Computed values

When MgLaZn2Ga (space group I-4m2, no. 119) is calculated with r2SCAN, the basal-plane resistivity due to electron-phonon scattering at 300 K is 25.40 μΩ·cm, the phonon contribution to the c-axis resistivity at 300 K is 28.42 μΩ·cm, the electron-phonon coupling constant λ is 0.429 and the electron MFP at 300 K is 6.317 nm.

We ran r2SCAN on PtCoSi (space group P4/nmm, no. 129) and found that its basal-plane resistivity due to electron-phonon scattering at 300 K is 27.73 μΩ·cm, its phonon contribution to the c-axis resistivity at 300 K is 19.86 μΩ·cm, its electron-phonon coupling constant λ is 0.303 and its electron MFP at 300 K is 5.152 nm.

When BaRhAl4Si2 (space group P4/mmm) is calculated with r2SCAN, the basal-plane resistivity due to electron-phonon scattering at 300 K is 27.25 μΩ·cm, the phonon contribution to the c-axis resistivity at 300 K is 36.82 μΩ·cm, the electron-phonon coupling constant λ is 0.329 and the electron MFP at 300 K is 10.12 nm.

We ran PBEsol on Ti2VC3 (space group P4/mmm, no. 123) and found that its basal-plane resistivity due to electron-phonon scattering at 300 K is 54.12 μΩ·cm, its phonon contribution to the c-axis resistivity at 300 K is 36.97 μΩ·cm, its electron-phonon coupling constant λ is 0.706 and its electron MFP at 300 K is 3.717 nm.

When Zr2PdCu3Al2 (space group P3m1, no. 156) is calculated with r2SCAN, the basal-plane resistivity due to electron-phonon scattering at 300 K is 21.99 μΩ·cm, the phonon contribution to the c-axis resistivity at 300 K is 69.97 μΩ·cm, the electron-phonon coupling constant λ is 0.217 and the electron MFP at 300 K is 8.634 nm.

When NbSi2 (P6422) is measured, the resistivity is 39.2 μΩ cm (CrSi2 type, single crystal, in the basal plane, 298 K) and the resistivity is 22.01 μΩ cm (single crystal, along c, 293 K). When C40 NbSi2 is calculated with PBEsol, the basal-plane resistivity due to electron-phonon scattering at 300 K is 41.38 μΩ·cm, the phonon contribution to the c-axis resistivity at 300 K is 22.41 μΩ·cm, the electron-phonon coupling constant λ is 0.354 and the electron MFP at 300 K is 7.352 nm.

When Ta2WMo (space group P4/mmm, no. 123) is calculated with r2SCAN, the basal-plane resistivity due to electron-phonon scattering at 300 K is 6.267 μΩ·cm, the phonon contribution to the c-axis resistivity at 300 K is 6.563 μΩ·cm, the electron-phonon coupling constant λ is 0.432 and the electron MFP at 300 K is 12.21 nm.

When unstrained TaGe2 (CrSi2 type, P6222) is measured, the resistivity is 35 μΩ cm (298 K). When unstrained TaGe2 (P6222) is measured, the resistivity is 70.5 μΩ cm (298 K). When TaGe2 (space group I4/mmm, no. 139) (constrained to the MoGe2 lattice) is calculated with PBEsol, the basal-plane resistivity due to electron-phonon scattering at 300 K is 7.180 μΩ·cm, the phonon contribution to the c-axis resistivity at 300 K is 10.15 μΩ·cm, the electron-phonon coupling constant λ is 0.225 and the electron MFP at 300 K is 17.23 nm.

We ran PBEsol on CoAuIn3 (space group P3m1, no. 156) (at 6 GPa) and found that its basal-plane resistivity due to electron-phonon scattering at 300 K is 7.719 μΩ·cm, its phonon contribution to the c-axis resistivity at 300 K is 15.66 μΩ·cm, its electron-phonon coupling constant λ is 0.135 and its electron MFP at 300 K is 20.76 nm.

When Ti4GaSnN2 (space group P-6m2, no. 187) is calculated with r2SCAN, the basal-plane resistivity due to electron-phonon scattering at 300 K is 21.77 μΩ·cm, the phonon contribution to the c-axis resistivity at 300 K is 48.73 μΩ·cm, the electron-phonon coupling constant λ is 0.421 and the electron MFP at 300 K is 5.870 nm.

We ran r2SCAN on Pd2AgZn (space group P4/mmm) (on the lattice of Au2AgZn) and found that its basal-plane resistivity due to electron-phonon scattering at 300 K is 3.860 μΩ·cm, its phonon contribution to the c-axis resistivity at 300 K is 4.084 μΩ·cm, its electron-phonon coupling constant λ is 0.146 and its electron MFP at 300 K is 33.83 nm.

When MgRh2B2 (space group I4/mmm, no. 139) (constrained to the MgCo2B2 lattice) is calculated with PBEsol, the basal-plane resistivity due to electron-phonon scattering at 300 K is 5.950 μΩ·cm, the phonon contribution to the c-axis resistivity at 300 K is 12.27 μΩ·cm, the electron-phonon coupling constant λ is 0.169 and the electron MFP at 300 K is 24.27 nm.

We ran r2SCAN on CaLaNi (space group I4mm, no. 107) and found that its basal-plane resistivity due to electron-phonon scattering at 300 K is 56.17 μΩ·cm, its phonon contribution to the c-axis resistivity at 300 K is 90.09 μΩ·cm, its electron-phonon coupling constant λ is 0.634 and its electron MFP at 300 K is 2.632 nm.

We ran r2SCAN on ZrVInC (space group P-3m1, no. 164) and found that its basal-plane resistivity due to electron-phonon scattering at 300 K is 32.29 μΩ·cm, its phonon contribution to the c-axis resistivity at 300 K is 385.2 μΩ·cm, its electron-phonon coupling constant λ is 0.814 and its electron MFP at 300 K is 5.928 nm.

Measurements on Nb2N (phase not stated) find a resistivity of 142 μΩ cm (293 K). Measurements on Nb2N (β, hexagonal close-packed, P63/mmc) find a resistivity of 142 μΩ cm. When beta-Nb2N is calculated with PBEsol, the basal-plane resistivity due to electron-phonon scattering at 300 K is 28.69 μΩ·cm, the phonon contribution to the c-axis resistivity at 300 K is 22.11 μΩ·cm, the electron-phonon coupling constant λ is 0.375 and the electron MFP at 300 K is 5.935 nm.

We ran r2SCAN on TiWC (space group I41md, no. 109) and found that its basal-plane resistivity due to electron-phonon scattering at 300 K is 30.88 μΩ·cm, its phonon contribution to the c-axis resistivity at 300 K is 35.19 μΩ·cm, its electron-phonon coupling constant λ is 0.371 and its electron MFP at 300 K is 6.316 nm.

When HfW3 (space group P4/mmm) (on the lattice of HfNb3) is calculated with r2SCAN, the basal-plane resistivity due to electron-phonon scattering at 300 K is 19.12 μΩ·cm, the phonon contribution to the c-axis resistivity at 300 K is 20.00 μΩ·cm, the electron-phonon coupling constant λ is 0.779 and the electron MFP at 300 K is 4.548 nm.

We ran r2SCAN on Ti2TaNbRu4 (space group P4/mmm, no. 123) and found that its basal-plane resistivity due to electron-phonon scattering at 300 K is 49.59 μΩ·cm, its phonon contribution to the c-axis resistivity at 300 K is 48.79 μΩ·cm, its electron-phonon coupling constant λ is 0.866 and its electron MFP at 300 K is 3.298 nm.

When ZrVB4 (space group P6/mmm, no. 191) (2:2 superlattice) is calculated with PBEsol, the basal-plane resistivity due to electron-phonon scattering at 300 K is 9.943 μΩ·cm, the phonon contribution to the c-axis resistivity at 300 K is 21.11 μΩ·cm, the electron-phonon coupling constant λ is 0.264 and the electron MFP at 300 K is 13.30 nm.

When WRh2Cu (space group I4/mmm, no. 139) is calculated with r2SCAN, the basal-plane resistivity due to electron-phonon scattering at 300 K is 11.76 μΩ·cm, the phonon contribution to the c-axis resistivity at 300 K is 6.939 μΩ·cm, the electron-phonon coupling constant λ is 0.243 and the electron MFP at 300 K is 11.36 nm.

We ran PBEsol on ε-Ti2N (space group P42/mnm) and found that its basal-plane resistivity due to electron-phonon scattering at 300 K is 32.16 μΩ·cm, its phonon contribution to the c-axis resistivity at 300 K is 12.30 μΩ·cm, its electron-phonon coupling constant λ is 0.317 and its electron MFP at 300 K is 6.335 nm.

When Sr5Ga (space group P4/mmm, no. 123) is calculated with r2SCAN, the basal-plane resistivity due to electron-phonon scattering at 300 K is 35.64 μΩ·cm, the phonon contribution to the c-axis resistivity at 300 K is 38.62 μΩ·cm and the electron MFP at 300 K is 10.64 nm.

We ran r2SCAN on Zr3Si5 (space group P-62m, no. 189) and found that its basal-plane resistivity due to electron-phonon scattering at 300 K is 53.43 μΩ·cm, its phonon contribution to the c-axis resistivity at 300 K is 57.59 μΩ·cm, its electron-phonon coupling constant λ is 1.134 and its electron MFP at 300 K is 2.421 nm.

When Nb2W2CN3 (space group P3m1, no. 156) is calculated with r2SCAN, the basal-plane resistivity due to electron-phonon scattering at 300 K is 13.85 μΩ·cm, the phonon contribution to the c-axis resistivity at 300 K is 119.9 μΩ·cm, the electron-phonon coupling constant λ is 0.474 and the electron MFP at 300 K is 6.554 nm.